DFT results

DFT (LDA) predicts that PbGe3 (R-3m) has a lowest optical phonon frequency at Γ (imaginary shown as negative) of 29.15 cm⁻¹.
EAM (force field) predicts that Au5Ta (P-62m) has a lowest optical phonon frequency at Γ (imaginary shown as negative) of 42.84 cm⁻¹.
DFT-r2SCAN gives Ta2W (P-1) a lowest optical phonon frequency at Γ (imaginary shown as negative) of 104.7 cm⁻¹.
SevenNet-l3i5 (machine-learned potential) predicts that ZrTiSi2 (Amm2) has a lowest optical phonon frequency at Γ (imaginary shown as negative) of 147.5 cm⁻¹.
HSE12s predicts that AlIn2Sb3 (Cm) has a lowest optical phonon frequency at Γ (imaginary shown as negative) of 41.88 cm⁻¹.
DFT-PBEsol predicts that Sc3GeTe2 (Immm) has a lowest optical phonon frequency at Γ (imaginary shown as negative) of 66.59 cm⁻¹.
DFT-HSE06 predicts that SrAuSn2Si (I4mm) has a lowest optical phonon frequency at Γ (imaginary shown as negative) of 65.58 cm⁻¹.
PET-MAD-S 1.6 (machine-learned potential) predicts that TiLuN2 (R-3m) (in the YTiN2 lattice) has a lowest optical phonon frequency at Γ (imaginary shown as negative) of 152.1 cm⁻¹.
DFT-r2SCAN predicts that GaIn3P2As2 (Amm2) (+1.12% [100]/[010] shear strain) has a lowest optical phonon frequency at Γ (imaginary shown as negative) of 47.18 cm⁻¹.
DFT-HSE06 gives KNa4I5 (Immm) a lowest optical phonon frequency at Γ (imaginary shown as negative) of 28.49 cm⁻¹.
DFT-HSE06 gives Ta2BaS6 (P-31m) a lowest optical phonon frequency at Γ (imaginary shown as negative) of -57.17 cm⁻¹.
rVV10 gives H5NBr2 (Imm2) (pressure: 4 GPa) a lowest optical phonon frequency at Γ (imaginary shown as negative) of 90.77 cm⁻¹.